Crystal; System; Theory; Remark; Result
amorphous Al2O3 with 7.2×10¹⁴ OH/cm²; "reaction Hhfac → hfac* + H* (by O-H scission; Hhfac = hexafluoroacetylacetone (enol)), lateral cell area 1.11 nm², under 10 Pa of gas"; transition-state theory on r2SCAN+rVV10; "this method missed its lab check on sticking probabilities; no saddle was found; one patch of a glass that a learned potential made; the path is probably at a poor site; the product can fall back, so it assumes a further step that takes 1 s; the slab has a lower form; with estimated vibrations"; "log10 of the net rate per site in s⁻¹, ignoring competing reactions (150 °C) -5.2; log10 of the net rate per site in s⁻¹, ignoring competing reactions (250 °C) -6.3; log10 of the net rate per site in s⁻¹, ignoring competing reactions (350 °C) -7.7; log10 of the net rate per site in s⁻¹, ignoring competing reactions (450 °C) -8.8"
amorphous SiO2 with 4.1×10¹⁴ OH/cm²; "reaction C3H9Si* + H2 → C3H10Si + H* at a full inhibitor layer of (diethylamino)trimethylsilane (bound by SiMe3(NEt2) + H* → SiC3H9* + C4H11N; 2.8 per nm²), lateral cell area 1.45 nm², under 10 Pa of gas"; transition-state theory on optB88-vdW//r2SCAN+rVV10; "r2SCAN+rVV10 missed its lab check on layers' densities and losses; one patch of a glass that a learned potential made; the loss may only thin the layer; the slab has a lower form"; "log10 of the net rate per site in s⁻¹, ignoring competing reactions (150 °C) -26.6; log10 of the net rate per site in s⁻¹, ignoring competing reactions (250 °C) -20.9; log10 of the net rate per site in s⁻¹, ignoring competing reactions (350 °C) -17.1; log10 of the net rate per site in s⁻¹, ignoring competing reactions (450 °C) -14.3"
amorphous HfO2 with 6.7×10¹⁴ OH/cm²; "reaction iPrOH → OiPr* + H* (by O-H scission; iPrOH = isopropanol), lateral cell area 1.19 nm², under 10 Pa of gas"; transition-state theory on ωB97M-V//r2SCAN+rVV10; "r2SCAN+rVV10 missed its lab check on sticking probabilities; one patch of a glass that a learned potential made; the product can fall back, so it assumes a further step that takes 1 s; with estimated vibrations"; "log10 of the net rate per site in s⁻¹, ignoring competing reactions (150 °C) -1.7; log10 of the net rate per site in s⁻¹, ignoring competing reactions (250 °C) -2.7; log10 of the net rate per site in s⁻¹, ignoring competing reactions (350 °C) -4.4; log10 of the net rate per site in s⁻¹, ignoring competing reactions (450 °C) -5.6"
pristine Ru(0001); "reaction HfCp(NMe2)3 → Hf(C5H5)(NMe2)2* + NMe2* (HfCp(NMe2)3 = (cyclopentadienyl)tris(dimethylamido)hafnium) at a full inhibitor layer of butanoic acid (bound by nPrCOOH → C4H7O2* + ½ H2; 6.3 per nm²), less one molecule per cell,, lateral cell area 1.57 nm², under 10 Pa of gas"; transition-state theory on optB88-vdW//r2SCAN+rVV10; "not checked against measurements; from a constrained structure, not a true saddle; the final products' energy is unknown; with estimated vibrations"; "log10 of the net rate per site in s⁻¹, ignoring competing reactions (150 °C) -67.3; log10 of the net rate per site in s⁻¹, ignoring competing reactions (250 °C) -55.8; log10 of the net rate per site in s⁻¹, ignoring competing reactions (350 °C) -47.9"
a-Si3N4 slab terminated by NH2 (4.3 nm⁻²) and NH (4.3 nm⁻²); "reaction [C5HF6O2]* + RuO4 → [C5HF6O2]O2RuO2* at a full inhibitor layer of hexafluoroacetylacetone (enol) (bound by Hhfac + NH2* → C5HO2F6* + NH3; 1.7 per nm²), lateral cell area 1.16 nm², under 10 Pa of gas"; transition-state theory on r2SCAN+rVV10; "not checked against measurements; its edge-sharing tetrahedra may be unusually reactive; its electronic state is in doubt; one patch of a glass that a learned potential made; the product can fall back, so it assumes a further step that takes 1 s; the slab has a lower form; with estimated vibrations"; "log10 of the net rate per site in s⁻¹, ignoring competing reactions (150 °C) -0.5; log10 of the net rate per site in s⁻¹, ignoring competing reactions (250 °C) -1.7; log10 of the net rate per site in s⁻¹, ignoring competing reactions (350 °C) -3.4"
amorphous Ta2O5 with 4.7×10¹⁴ OH/cm²; "reaction O-[C5H13O2Si]* + Ru(EtCp)2 → O-Ru(EtCp)* + [C5H13O2Si]EtCp (Ru(EtCp)2 = bis(ethylcyclopentadienyl)ruthenium) at a full inhibitor layer of trimethoxy(propyl)silane (bound by Si(nPr)(OMe)3 + H* → SiC5H13O2* + CH4O; 1.6 per nm²), lateral cell area 1.27 nm², under 10 Pa of gas"; transition-state theory on HSE06-D3(BJ)//r2SCAN+rVV10; "not checked against measurements; a higher saddle may lie on the way; from a constrained structure, not a true saddle; one patch of a glass that a learned potential made; the products lie above the transition state; the slab has a lower form; with estimated vibrations"; "log10 of the net rate per site in s⁻¹, ignoring competing reactions (150 °C) -47.4; log10 of the net rate per site in s⁻¹, ignoring competing reactions (250 °C) -37.9; log10 of the net rate per site in s⁻¹, ignoring competing reactions (350 °C) -31.9"
pristine Cu(111); "reaction HfCp(NMe2)3 → Hf(C5H5)(NMe2)2* + NMe2* (HfCp(NMe2)3 = (cyclopentadienyl)tris(dimethylamido)hafnium) at a full inhibitor layer of pyrrole (bound by pyrrole → C4H4N* + ½ H2; 4.0 per nm²), less one molecule per cell,, lateral cell area 1.48 nm², under 10 Pa of gas"; transition-state theory on rev-vdW-DF2//r2SCAN+rVV10; "not checked against measurements; a surface atom is drawn up, over an unknown barrier; from a constrained structure, not a true saddle; the inhibitors move aside, over an unknown barrier; the product can fall back, so it assumes a further step that takes 1 s; with estimated vibrations"; "log10 of the net rate per site in s⁻¹, ignoring competing reactions (150 °C) -15.8; log10 of the net rate per site in s⁻¹, ignoring competing reactions (250 °C) -16.1; log10 of the net rate per site in s⁻¹, ignoring competing reactions (350 °C) -16.2"
bare W(110); "reaction PhPO3H2 → C6H6O3P* + H* (by C-H scission; PhPO3H2 = phenylphosphonic acid), 1.13 nm² cell, gas at 10 Pa"; transition-state theory on rev-vdW-DF2//r2SCAN+rVV10; "this method missed its lab check on sticking probabilities; assumes that the H is carried off; with estimated vibrations"; "log10 of the net rate per site in s⁻¹, ignoring competing reactions (150 °C) 3.4; log10 of the net rate per site in s⁻¹, ignoring competing reactions (250 °C) 4.2; log10 of the net rate per site in s⁻¹, ignoring competing reactions (350 °C) 4.2; log10 of the net rate per site in s⁻¹, ignoring competing reactions (450 °C) 4.2"
pristine Mo(110); "reaction Mo(CO)6 → Mo(CO)5* + CO* at a full inhibitor layer of ethanethiol (bound by EtSH → C2H5S* + ½ H2; 5.9 per nm²), less one molecule per cell,, lateral cell area 1.54 nm², under 10 Pa of gas"; transition-state theory on r2SCAN+rVV10; "not checked against measurements; from a constrained structure, not a true saddle; the inhibitors move aside, over an unknown barrier; the top may be a constrained point on the way into the layer; with estimated vibrations"; "log10 of the net rate per site in s⁻¹, ignoring competing reactions (150 °C) -14.7; log10 of the net rate per site in s⁻¹, ignoring competing reactions (250 °C) -12.2; log10 of the net rate per site in s⁻¹, ignoring competing reactions (350 °C) -10.5"
silicon (100) surface, 2×1 dimer reconstruction, with one hydrogen atom on each dimer atom; reaction Ru(chd)(CO)3 → Ru(chd)(CO)2* + CO (Ru(chd)(CO)3 = tricarbonyl(1,3-cyclohexadiene)ruthenium), lateral cell area 1.18 nm², under 10 Pa of gas; transition-state theory on HSE06-D3(BJ)//r2SCAN+rVV10; r2SCAN+rVV10 missed its lab check on sticking probabilities; "log10 of the net rate per site in s⁻¹, ignoring competing reactions (150 °C) -11.9; log10 of the net rate per site in s⁻¹, ignoring competing reactions (250 °C) -9.6; log10 of the net rate per site in s⁻¹, ignoring competing reactions (350 °C) -8.1; log10 of the net rate per site in s⁻¹, ignoring competing reactions (450 °C) -6.9"
Cu2O(100) slab with 5.6 bridge-bonded OH per nm² (native Cu oxide model); reaction O-H* + Hf(NO3)4 → O-Hf(NO3)3* + HNO3, lateral cell area 1.43 nm², under 10 Pa of gas; transition-state theory on r2SCAN+rVV10; this method missed its lab check on sticking probabilities; "log10 of the net rate per site in s⁻¹, ignoring competing reactions (150 °C) 4.1; log10 of the net rate per site in s⁻¹, ignoring competing reactions (250 °C) 4.0; log10 of the net rate per site in s⁻¹, ignoring competing reactions (350 °C) 4.0; log10 of the net rate per site in s⁻¹, ignoring competing reactions (450 °C) 4.0"
TiN(100) (clean surface); "reaction BuCCH → C6H9* + H* (by C-H scission, on the surface's metal atoms; BuCCH = 1-hexyne), lateral cell area 1.16 nm², under 10 Pa of gas"; transition-state theory on optB88-vdW//r2SCAN+rVV10; "r2SCAN+rVV10 missed its lab check on sticking probabilities; assumes that the H is carried off"; "log10 of the net rate per site in s⁻¹, ignoring competing reactions (150 °C) -1.3; log10 of the net rate per site in s⁻¹, ignoring competing reactions (250 °C) -1.2; log10 of the net rate per site in s⁻¹, ignoring competing reactions (350 °C) -1.1; log10 of the net rate per site in s⁻¹, ignoring competing reactions (450 °C) -1.0"
Si0.5Ge0.5(100)-(2×1), with one H on each dimer atom; reaction Ge-H* + Hf(NMe2)4 → Ge-Hf(NMe2)3* + HNMe2 (Hf(NMe2)4 = tetrakis(dimethylamido)hafnium), 1.22 nm² cell, gas at 10 Pa; transition-state theory on HSE06-D3(BJ)//r2SCAN+rVV10; "r2SCAN+rVV10 missed its lab check on sticking probabilities; one random arrangement of the alloy"; "log10 of the net rate per site in s⁻¹, ignoring competing reactions (150 °C) 2.6; log10 of the net rate per site in s⁻¹, ignoring competing reactions (250 °C) 1.6; log10 of the net rate per site in s⁻¹, ignoring competing reactions (350 °C) 0.9; log10 of the net rate per site in s⁻¹, ignoring competing reactions (450 °C) 0.5"